Simulation summary

Crystal	Space group	Functional	Result
Sr8P5	C2/m	r²SCAN+rVV10	mean Bader effective charge QB of Sr 1.35 e; mean Bader effective charge QB of P -2.15 e
SrMnOSe	P21/m	r²SCAN	mean Bader effective charge QB of Sr 1.58 e; mean Bader effective charge QB of Mn 1.12 e; mean Bader effective charge QB of O -1.41 e; mean Bader effective charge QB of Se -1.28 e